Simulation summary

| Compound | Space group | Case | Method | Remark | Result |
|---|---|---|---|---|---|
| monoclinic Mo5Se7Te3 | Cm | - | HSE06@PBE | - | calculated band gap 1.09 eV |
| orthorhombic Al4AsP3 | Amm2 | mercury incorporated on the aluminum sublattice (next to 1 As and 3 P), 1 in every 16 substituted | PBE | - | a-axis length 3.921 Å; lattice parameter b 7.896 Å; unit-cell parameter c 11.25 Å; average bond length at the dopant site (4 nearest neighbors) 2.576 Å; relative change in volume per atom 1.246 % |
| tetragonal GaMg2P4V | I-4 | neutral vanadium on the magnesium site (site 1 of 2), 32 atoms per supercell | PBEsol | - | mean outward NN displacement Δr around the defect -0.212 Å; max. displacement of host atoms 0.227 Å |
| tetragonal CoCuNi | I4mm | - | r2SCAN | doubtful: it includes the strain energy of another functional's geometry | E_form 0.07 eV atom⁻¹ |
| tetragonal Al5As3P2(100) | I-4m2 | 5.9 Å thin film | r2SCAN+rVV10 | - | EA 5.16 eV |
| MoSi2-type Hf2Cu | I4/mmm | (100) surface, 6.3 Å film | PET-OMat-S (machine-learned potential) | - | specific surface energy 1.93 J/m2 |
| monoclinic Cl6CoIr | C2 | - | rev-vdW-DF2 | - | cell volume per atom 21.0 A^3/atom |
| orthorhombic Al3As5In2 | Imm2 | - | PBEsol | - | calculated band gap 0.69 eV |
| orthorhombic B4Co2Mo(001) | Immm | 18.5 Å thin film | PW91 | - | electronic density of states near the Fermi level (within about 0.2 eV) 0.347 states/eV per atom |
| trigonal AsGa2InSb2(11-20) | P3m1 | 8.6 Å thin film | PBE+D3(BJ) | - | ionization energy 4.63 eV |
| orthorhombic Br2Cl3Cs3IRb3 | Cmm2 | - | PBE | doubtful: it includes the strain energy of another functional's geometry | mixing energy relative to CsRbClBr and CsRbClI in the P4mm structure 3.774 meV/atom |
| monoclinic In4S2SeTe | Cm | - | HSE06@PBE | - | calculated band gap 1.07 eV |